Formula	Space group	Functional	ΔE_mix vs. Ima2 Ba2ZnAsBi and Ima2 Ba2ZnPBi [meV/atom]
monoclinic AsBa4Bi2PZn2	Cm	PBEsol	-0.268